{"compound": "the reaction CH3OH* → CH2OH* + H* on Mo(110) precovered with 6.2 I per nm²", "system": "1.12 nm² cell", "method": "rev-vdW-DF2", "C-H distance in the transition state (breaking bond) [Å]": 1.47, "magnitude of the transition state's imaginary frequency (rigid slab) [cm-1]": 1101, "net Bader charge on the adsorbate in the transition state [e]": -0.37, "zero-point correction to the forward barrier [eV]": -0.16}
{"compound": "step from cyclo[C(CH2O)CHCHCHCH]* and O* (initial state) to cyclo[C(CHO)CHCHCHCH]* and OH* (final state) on the Rh(100) facet", "method": "rev-vdW-DF2", "C-H distance in the transition state (breaking bond) [Å]": 1.35, "H-O distance in the transition state (forming bond) [Å]": 1.27, "magnitude of the transition state's imaginary frequency (rigid slab) [cm-1]": 1467, "net Bader charge on the adsorbate in the transition state [e]": -1.09, "zero-point correction to the forward barrier [eV]": -0.16}
{"compound": "the reaction Ir(CH2CHCH2)(CO)3* → Ir(CH2CHCH)(CO)3* + H* on Ir(100)", "method": "rev-vdW-DF2", "remark": "it probably has a faster way to split", "C-H distance in the transition state (breaking bond) [Å]": 1.45, "magnitude of the transition state's imaginary frequency (rigid slab) [cm-1]": 666, "net Bader charge on the adsorbate in the transition state [e]": -0.46, "zero-point correction to the forward barrier [eV]": -0.20}